Compound & Case & Functional & Remark & Result \\
\hline
amorphous In-Ga-Zn oxide (In:Ga:Zn = 4:2:3) & In atom (neighbours O at 2.15, 2.16, 2.16, 2.28 and 2.35 Å; H at 1.93 Å; nearest metal Ga at 3.14 Å; 1.93 Å from the defect) at an O vacancy holding two H (charge +2; as one H on metal and a hydroxyl; the missing O was bonded to 4 In; nearest metals In at 2.1 Å, In at 2.3 Å, In at 2.6 Å, In at 2.6 Å and In at 3.3 Å) & DFT-r2SCAN & such values missed their lab check, which had only other elements; a learned potential made the glass & ¹¹⁵In NQCC (C_Q) 195 MHz; quadrupolar asymmetry parameter ηQ 0.87 \\
amorphous InGaZnO4 generated with a cooling rate of 270 K/ps & In atom (bonded to 6 O at 2.04 to 2.56 Å), melt-quench model no. 2, without defects & r²SCAN with semicore states & such values missed their lab check, which had only other elements; a learned potential made the glass & ¹¹⁵In NQCC (C_Q) -362 MHz \\
amorphous In-Ga-Zn-O (In:Ga:Zn = 5:1:3) & In atom (with a share of the trapped electrons; neighbours O at 2.17, 2.21, 2.30, 2.34 and 2.39 Å; nearest metal Zn at 3.11 Å; 2.78 Å from the defect) at interstitial H (charge -1; as a hydroxyl; nearest metals Zn at 2.4 Å, In at 2.6 Å, In at 2.7 Å, In at 2.7 Å and In at 2.8 Å) & HSE06 on r²SCAN geometries & such values missed their lab check, which had only other elements; a learned potential made the glass; it may ionize in a larger cell; metals trap two of the electrons, and in HSE06 such forms are almost never as stable as charge +1 & ¹¹⁵In NQCC (C_Q) -221 MHz; quadrupolar asymmetry parameter ηQ 0.41 \\
amorphous In-Ga-Zn-O (In:Ga:Zn = 2:1:2) & In atom (bonded to 6 O at 2.09 to 2.31 Å), melt-quench model no. 1, without defects & LAK on r²SCAN geometries & such values missed their lab check, which had only other elements; a learned potential made the glass & ¹¹⁵In NQCC (C_Q) 168 MHz \\